Computed values

Compound, Space group, System, Theory, Remark, Computed widest band gap in the vicinity of the Fermi level [eV], Computed highest occupied to lowest unoccupied eigenvalue gap [eV]
AlGa3Sb4, P-43m, "Ge substituting for Ga, 1 in 12", r2SCAN, -, 0.265, 0.000
monoclinic MgCd2Zn2S5, No. 8, "neutral antisite zinc on the cadmium sublattice (Zn_Cd) (site 2 of 2), calculated in a cell of 30 atoms", HSE06@PBE, -, 2.682, 2.682
monoclinic HfPtS2Se2, No. 6, -, LAK, -, 1.010, 1.010
tetragonal PbSn2O3, No. 129, -, rev-vdW-DF2, -, 0.454, 0.454
hexagonal WMo3S8, No. 187, "neutral tungsten self-interstitial (W_i), calculated in a cell of 48 atoms", rVV10, "doubtful: the moment doesn't fit the electron count, so bands are partly filled on this k-mesh", 0.213, 0.000
SnGeSi2O8, Cmm2, "In substituting for Si (site 1 of 2), 1 in 4", r2SCAN0, -, 3.309, 0.000
trigonal MgZn2Se3, No. 156, -, HSE06, -, 2.652, 2.652
Mg2SnBr6, -, "neutral antisite tin on the magnesium sublattice (Sn_Mg) in a sheet, calculated in a cell of 27 atoms", PBE, -, 2.740, 2.740
rhombohedral Zn2GaAl3O8, No. 166, -, HSE06, -, 5.226, 5.226
trigonal SnSi5C6, No. 156, "carbon-site nitrogen (N_C) (site 1 of 6), with 4.17% nitrogen", r2SCANh, -, 1.296, 0.000
monoclinic H12CrN4Cl2I, No. 12, -, LDA, -, 2.083, 2.083
In2SbI, -, "Se substituting for I in a sheet, 25% Se", r2SCAN, "doubtful: the moment doesn't fit the electron count, so bands are partly filled on this k-mesh", 0.455, 0.000